Computed values

| compound | symmetry | case | method | result |
|---|---|---|---|---|
| MgCd₄Te₅ | I4̄m2, No. 119 | element: Te | r2SCAN+rVV10, harmonic | min. optical phonon freq. at Γ (DFT-r2SCAN, neg. if imag.) 29 cm^-1; r2SCAN maximum zone-center phonon frequency without the nonanalytic correction 271 cm^-1; lowest wavenumber of the cell-doubling phonons calculated with r2SCAN (negative if imaginary) 17 cm^-1; maximum phonon wavenumber at the r2SCAN level 281 cm^-1 |
| Ca₃ZnO | Imma, No. 74 | - | r2SCAN, harmonic | min. optical phonon freq. at Γ (DFT-r2SCAN, neg. if imag.) 0 cm^-1; r2SCAN maximum zone-center phonon frequency without the nonanalytic correction 341 cm^-1; lowest wavenumber of the cell-doubling phonons calculated with r2SCAN (negative if imaginary) 23 cm^-1; max. imag. phonon freq. (r2SCAN, listed as negative, 0 if none) 0 cm^-1; maximum phonon wavenumber at the r2SCAN level 341 cm^-1; average phonon frequency ⟨ω⟩ calculated with r2SCAN 176 cm^-1 |
| Li₂Tl | Cmcm, No. 63 | - | r2SCAN, harmonic | min. optical phonon freq. at Γ (DFT-r2SCAN, neg. if imag.) 31 cm^-1; r2SCAN maximum zone-center phonon frequency without the nonanalytic correction 344 cm^-1; lowest wavenumber of the cell-doubling phonons calculated with r2SCAN (negative if imaginary) 29 cm^-1; max. imag. phonon freq. (r2SCAN, listed as negative, 0 if none) 0 cm^-1; maximum phonon wavenumber at the r2SCAN level 358 cm^-1; average phonon frequency ⟨ω⟩ calculated with r2SCAN 196 cm^-1 |
| TiV₂C₂ | Immm, No. 71 | element: C | r2SCAN, harmonic | min. optical phonon freq. at Γ (DFT-r2SCAN, neg. if imag.) 223 cm^-1; r2SCAN maximum zone-center phonon frequency without the nonanalytic correction 694 cm^-1; lowest wavenumber of the cell-doubling phonons calculated with r2SCAN (negative if imaginary) 91 cm^-1; max. imag. phonon freq. (r2SCAN, listed as negative, 0 if none) 0 cm^-1; maximum phonon wavenumber at the r2SCAN level 719 cm^-1; average phonon frequency ⟨ω⟩ calculated with r2SCAN 429 cm^-1 |